Computed values

| formula | space group | system | method | remark | result |
|---|---|---|---|---|---|
| Hf0.5Zr0.5O2 + 12.5 at.% Ho (cation basis), orthorhombic Pbca, antipolar, with 3.12% of O sites empty to balance the dopant charge | - | stress-free, one quasi-random Hf14Zr14Ho4O62 cell | DFT-PBEsol | not checked against measurements | shortest pseudocubic lattice parameter 5.055 Å; intermediate axis length of the pseudocubic unit cell 5.117 Å; longest pseudocubic axis 5.250 Å |
| alpha-aluminum oxide | - | Zr_Al-H_i associate, charge +1, spin 1/2, about C1 symmetry, nucleus: O with 4 Al at 1.88 to 1.99 Å and 1 H at 2.15 Å, 2.15 Å from the atom with the most spin | r²SCAN on HSE06 geometries | this charge is never the stable one; in a test radical the isotropic part was over 25% off the all-electron value | isotropic hyperfine parameter a for ¹⁷O -18.3 MHz; uniaxial hyperfine constant b of the oxygen-17 nucleus (A∥ = a + 2b) -6.16 MHz |
| Si3N4 layer on the (001) surface of silicon | - | Si atom (bonded to 1 F at 1.65 Å, 1 N at 1.76 Å and 2 Si at 2.35 to 2.42 Å; bonded to the added F; 1.1 Å into the Si from the interface) at an N vacancy with added 2 F (charge +1; 0.2 Å into the Si from the interface) in a stack | HSE06 ΔSCF | atoms' shifts narrowly missed their lab check; one small model of the interface; the frozen core made Si's shifts 12% too large in test molecules | ΔBE (Si 2p, same atom, with defect minus without) 0.67 eV |
| zinc-blende InP | F-43m | N on P's site next to a vacancy of In, charge -2, spin 1/2, about Cs symmetry, nucleus: P with 3 In at 2.52 to 2.53 Å, 3.99 Å from the atom with the most spin, mean of 2 alike | PBEsol on HSE06 geometries | the isotropic part lacks core polarization; in a test radical the isotropic part was over 25% off the all-electron value | A_iso(³¹P) 59.3 MHz; ³¹P anisotropic hyperfine coupling constant b (A∥ = a + 2b) 10.3 MHz |